Calculated properties

1. (110)-oriented germanium in which every top surface atom carries one H atom, etch step (*Ge)GeH3 → *GeH + GeH2(g) (GeH2 leaving; once the site has reacted with 2 H2), 1.36 nm² slab model: HSE06-D3(BJ)//r2SCAN+rVV10 (remark: its k-points omit Γ, so the gap may be too wide; may include the relief of strain in an etched pit) calculated band gap Eg of the thin slab after reaction (surface states included, any gas-phase product removed) 2.52 eV, vacuum-aligned highest occupied level of the product slab, free of gaseous products -5.24 eV, lowest unoccupied energy level of the slab relative to vacuum after the reaction step and removal of any gaseous product -2.72 eV
2. rearranged form of amorphous Si3N4 with NH2 and NH, one impact of a neutral 5 eV H atom, incident along the normal, aimed at a point 0.1 Å from the highest Si atom, on a line that passes 0.60 Å from H 0.7 Å above the top and 0.66 Å from N at the top, slab at 0 K: r2SCAN+rVV10 on r2SCAN geometries (remark: not checked against measurements; a longer run might end differently; one trajectory, not a mean; a learned potential made the glass; too near zero to tell its sign) residual energy change of the relaxed slab with the H and everything it emitted, at rest, versus the pristine slab and the isolated projectile 0.04 eV
3. bare (100)-oriented copper surface, O atom (bonded to 2 O) of intact adsorbed O3, adsorbed at an areal density of 0.99/nm²: PBEsol ΔSCF on r2SCAN+rVV10 geometries (remark: not checked against measurements; at best metastable, as a reacted form is lower) core-level O 1s binding-energy shift (relative to O bonded to 2 O in gaseous O3, after adding the adsorbate-free surface's work function) -10.20 eV
4. amorphous In-Ga-Zn-O (In:Ga:Zn = 5:1:3), metal atom (of those within 4 Å) whose 1s level changes most at an O vacancy (charge +2): LAK ΔSCF on r2SCAN geometries (remark: not checked against measurements; a learned potential made the glass; some sites aren't minima in HSE06; some sites include a lasting rearrangement of the glass) intersite spread in the chemical shift of the In 3d photoelectron binding energy (1σ, restricted to the 13 sites where that atom is In) 0.30 eV